First-principles data

* ordered Ge1.5Si1.5N4 (space group R3, no. 146), C on the N site (next to 3 Si), 1 of 16 replaced: HSE06 calculated occupied-unoccupied gap 2.392 eV, net spin magnetization integrated over the cell 1 Bohr magnetons, largest on-site spin moment 0.378 Bohr magnetons
* ordered In0.6Ga0.4P0.4As0.6 (space group R3m, no. 160), neutral P antisite on the Ga site (next to 4 As), supercell of 30 atoms: PBEsol calculated occupied-unoccupied gap 0.000 eV
* FeSi-type RuGe, As on the Ge site, 1 of 16 replaced: PBE calculated occupied-unoccupied gap 0.000 eV
* ordered Si0.5Ge0.4Sn0.1 (space group Imm2, no. 44), Ga on the Si site (site 3 of 5), doped with 20% gallium: PBE calculated occupied-unoccupied gap 0.000 eV
* MnFe2Al (space group I4/mmm), neutral Fe-on-Mn antisite, 32-atom cell: PBEsol calculated occupied-unoccupied gap 0.000 eV
* PbSn2SSe2 (space group P-3m1, no. 164), neutral Cu interstitial, supercell of 24 atoms: WC calculated occupied-unoccupied gap 0.000 eV
* In5AlAs4P2 (space group Pmm2, no. 25), Si on the In site (site 2 of 3), 1 of 10 replaced: PBEsol calculated occupied-unoccupied gap 0.000 eV
* ordered InP0.5Sb0.5 (space group P-4m2, no. 115), As on the Sb site, 1 of 8 replaced: PBEsol calculated occupied-unoccupied gap 0.000 eV
* ordered Ge0.875Si0.125 (space group R3m, no. 160): PBEsol calculated occupied-unoccupied gap 0.000 eV
* ordered Sn0.2Si0.3Ge0.5 (space group Cm, no. 8): PW91 calculated occupied-unoccupied gap 0.000 eV
* ZrSSe (space group P3m1), Sb substituting for Se, 1 in 9: PBE+D3(BJ) calculated occupied-unoccupied gap 0.000 eV
* CuPt-ordered In0.5Ga0.5Sb, Mg on the Ga site, 1 of 7 replaced: PBE calculated occupied-unoccupied gap 0.000 eV
* B2NP (space group R3m, no. 160), Ge on the B site (next to 1 N), 1 of 26 replaced: PBEsol calculated occupied-unoccupied gap 0.000 eV
* ordered GaTe0.25Se0.5S0.25 (space group P3m1, no. 156), Sn on the Ga site (site 1 of 4), doped with 25% tin: optB88-vdW calculated occupied-unoccupied gap 0.000 eV
* ordered Cd0.5Hg0.5Te (space group P3m1, no. 156), neutral Hg antisite on the Cd site, supercell of 36 atoms: r2SCAN calculated occupied-unoccupied gap 0.188 eV
* Li2SrHfGe2 (space group P-62m, no. 189), Bi on the Ge site (next to 6 Li), 1 of 12 replaced: PBE calculated occupied-unoccupied gap 0.000 eV
* Co8GeSi7 (space group R3), Ni substituting for Co (site 4 of 4), 1 in 16: LDA calculated occupied-unoccupied gap 0.000 eV
* SnSi2CGe2 (space group P3m1, no. 156), neutral Sn antisite on the Ge site (next to 4 Si), supercell of 24 atoms: r2SCAN calculated occupied-unoccupied gap 0.000 eV
* GeSi9 (space group Cm), B substituting for Si (site 6 of 9), 11.1% B: LDA calculated occupied-unoccupied gap 0.000 eV
* ordered SrZr0.5Ti0.5O3 (space group I4/m, no. 87), neutral Sr vacancy, supercell of 40 atoms: PBE0 calculated occupied-unoccupied gap 0.000 eV, net spin magnetization integrated over the cell 2 Bohr magnetons, largest on-site spin moment 0.134 Bohr magnetons
* Ge7Si5 (space group P3m1, no. 156), As on the Ge site (site 6 of 7), doped with 14.3% arsenic: LDA calculated occupied-unoccupied gap 0.000 eV
* Li3BN2 (space group I41/amd), Si substituting for N, 1 in 8: PBE calculated occupied-unoccupied gap 0.000 eV
* Ga3Sb2P (space group Imm2, no. 44): PBEsol calculated occupied-unoccupied gap 0.124 eV
* Sn3PtSe8 (space group P-3m1), As substituting for Se (site 3 of 4), 4.17% As: r2SCAN+rVV10 calculated occupied-unoccupied gap 0.000 eV, calculated largest energy gap near the Fermi level 0.233 eV